crystal & system & theory & remark & result \\
\hline
MoO2Cl2 adsorbed on bare cubic TaN(100), distorted & coverage 0.65 per nm², intact & RPA@PBEsol//r2SCAN+rVV10 & not checked against measurements; the thin slab distorts; the surface is metastable, as it has a lower form & adsorption energy (negative if bound) -6.35 eV \\
Si & cobalt hopping between interstitial positions, path: the lowest for long-range travel, charge 0 & DFT-HSE06 & a rival form or path lies close; the same calculation in r2SCAN missed its lab check & lowest principal value of the elastic dipole difference, saddle point minus orientation-averaged ground state (positive = expansive) 1.4 eV; second-largest eigenvalue of the migration dipole tensor P_sad − ⟨Pgs⟩, ground state averaged over its orientations, positive sign for dilation 2.3 eV; maximum eigenvalue of the elastic dipole difference P_saddle − ⟨Pgs⟩, with ⟨ ⟩ the average over orientations (positive = expansive) 3.9 eV \\
Fe on Mo's site beside a vacancy of S in free-standing monolayer 2H-MoS2 & - & r2SCAN+rVV10 & not checked against measurements & Eb (neutral defects, energy released on pairing) 1.39 eV \\
amorphous 4:2:3 indium-gallium-zinc oxide & O atom (bonded to 3 In at 2.08 to 2.16 Å), pristine, quenched model 3 & r2SCAN with semicore states & such values missed their lab check; a learned potential made the glass; the sign means little, as η is near 1 & C_Q(¹⁷O) 3.71 MHz \\